## amorphous Sn69Zn31 oxide
r2SCAN+rVV10 results
remark: a learned potential made the glass
mean Born charge (O): -2.06 e
mean Born charge (Sn): 4.06 e
mean Born charge (Zn): 2.20 e

## amorphous (ZrO2)0.758(Nb2O5)0.242
r2SCAN+rVV10 results
remark: a learned potential made the glass
harmonic heat capacity (500 K): 0.557 J/(g K)
harmonic heat capacity (600 K): 0.576 J/(g K)

## amorphous (SiO2)0.698(Al2O3)0.183(CaO)0.118
r2SCAN+rVV10 results
remark: a learned potential made the glass; this method failed its lab check; its conductivities tend to be low
Allen-Feldman thermal conductivity (600 K): 1.06 W/(m K)

## amorphous Hf0.44Zr0.35Y0.21O1.68N0.15
r2SCAN+rVV10 results
remark: a learned potential made the glass
electronic dielectric constant: 4.65
static dielectric constant: 23.0

## amorphous Sn15As50Sb5Te30 (at.%)
r2SCAN+rVV10 results
remark: a learned potential made the glass; its conductivities tend to be high
Cahill-Pohl minimum thermal conductivity at 300 K: 0.30 W/(m K)
Cahill-Pohl minimum thermal conductivity at high temperature: 0.30 W/(m K)
longitudinal speed of sound: 2.49 km/s
transverse speed of sound: 1.37 km/s

## amorphous Al88Ti12 oxide
r2SCAN+rVV10 results
remark: a learned potential made the glass
harmonic heat capacity (500 K): 0.980 J/(g K)
harmonic heat capacity (600 K): 1.03 J/(g K)

## amorphous Ga2O3, P on Ga's site, mean over sites
r2SCAN meta-GGA results
remark: the same calculation in HSE06 failed its lab check; a learned potential made the glass
transition level above valence band (0/-1): 3.81 eV
transition level above valence band (+2/0): 2.60 eV

## amorphous (In2O3)0.205(SnO2)0.349(ZnO)0.349(ZrO2)0.096
r2SCAN+rVV10 results
remark: a learned potential made the glass; this method failed its lab check; its conductivities tend to be low
Allen-Feldman thermal conductivity (600 K): 0.948 W/(m K)

## amorphous Si0.7Sr0.3O1.28N0.28
r2SCAN+rVV10 results
remark: a learned potential made the glass
electronic dielectric constant: 2.78
static dielectric constant: 8.53

## amorphous (Al2O3)0.8(Na2O)0.2
r2SCAN meta-GGA results
remark: a learned potential made the glass
static dielectric constant: 8.316

## amorphous (Ta2O5)0.379(BaO)0.262(GeO2)0.207(SiO2)0.152
r2SCAN+rVV10 results
remark: a learned potential made the glass
density: 6.09 g/cm³

## amorphous Te50Si30Se20
r2SCAN+rVV10 results
remark: a learned potential made the glass; its conductivities tend to be high
Cahill-Pohl minimum thermal conductivity at 300 K: 0.24 W/(m K)
Cahill-Pohl minimum thermal conductivity at high temperature: 0.24 W/(m K)
longitudinal speed of sound: 2.22 km/s
transverse speed of sound: 1.22 km/s